Task: estimate the B3LYP result for WCl4 in C2/m (remark: doubtful).
Answer: calculated widest band gap in the vicinity of the Fermi level 1.536 eV

Task: estimate the r2SCAN meta-GGA result for a tantalum-for-yttrium substitution (TaY) in CsCl-type YAl (substituted fraction x = 1/16).
Answer: density of states N(E) averaged over approximately EF ± 0.4 eV 0.518 states/eV per atom

Task: estimate the DFT-LDA result for an antimony-for-selenium substitution (SbSe) (next to 4 Cd) in tetragonal MgCd4Se5 in I-4 (substituted fraction x = 1/15) (remark: doubtful: the moment doesn't fit the electron count, so bands are partly filled on this k-mesh).
Answer: calculated widest band gap in the vicinity of the Fermi level 0.339 eV and calculated occupied-unoccupied gap 0.000 eV

Q: What does MACE-MPA-0 (machine-learned potential) give for the (100) surface of Ca2Au2Cu in Immm (4.2 Å film)?
A: The surface energy σ is 0.75 J/m2.

Task: estimate the HISS+SOC result for the (010) surface of SrLaAuSTe2 in Cmcm (14.4 Å film).
Answer: valence band maximum below the vacuum level 4.10 eV

Task: estimate the HSE06 hybrid DFT result for the hexagonal Hf2TiAl3 (10-10) surface in P6_3/mmc (d_slab = 9.2 Å) (remark: doubtful: it includes the strain energy of another functional's geometry).
Answer: surface energy σ 1.81 J/m2

Task: estimate the GGA-PBEsol result for a cadmium-for-thallium substitution (CdTl) (next to 2 At and 4 Br) in orthorhombic Tl4Br3At in Cmmm (substituted fraction x = 1/16).
Answer: energy of substitution 1.26 eV

Q: What does GGA-PBEsol give for the tetragonal Ca2Rh (100) surface in I4/mcm (d_slab = 10.4 Å)?
A: The workfunction is 2.61 eV.